Computed values

| crystal | case | theory | remark | mean bond length in cation layer 1 (counted from the polarization's positive face) [Å] | mean bond length in cation layer 2 (counted from the polarization's positive face) [Å] | mean bond length in cation layer 3 (counted from the polarization's positive face) [Å] | mean bond length in cation layer 4 (counted from the polarization's positive face) [Å] | mean bond length in cation layer 5 (counted from the polarization's positive face) [Å] | mean bond length in cation layer 6 (counted from the polarization's positive face) [Å] |
|---|---|---|---|---|---|---|---|---|---|
| a free-standing (101) film of 8 cation layers cut from polar orthorhombic (Pca21) Hf0.5Zr0.5O2 | polar axis c, Hf and Zr in alternate planes, with 1 NH3 taken up on each face per 37 Å² cell | r²SCAN+rVV10 | not checked against measurements; it may have no barrier to the lower form; only metastable | 2.098 | 2.121 | 2.132 | 2.126 | 2.124 | 2.131 |